Calculated properties

We ran PBEsol on HSE06 bands on electrons in Mg2PN3 (space group Cmc21) and found that its 300 K charge-carrier drift mobility parallel to the a-axis is 190 cm²/(V s), its drift mobility μb along b at T = 300 K is 210 cm²/(V s) and its μ_drift (∥ c, 300 K) is 110 cm²/(V s). When electrons in wolframite-type ScNbO4 (space group P2/c) is calculated with PBEsol on HSE06 bands (remark: Along at least one direction, the mobility isn't converged; The power factor isn't converged with the carriers' mesh of wavevectors), the drift mobility at 300 K is 18 cm²/(V s), the μw (300 K) is 55 cm²/(V s), the carrier diffusion coefficient at 300 K is 0.47 cm²/s, the τm(300 K) is 22 fs, the transport effective mass at 300 K is 2.2 m_0 and the m*_DOS (all valleys, 300 K) is 2.1 m_0.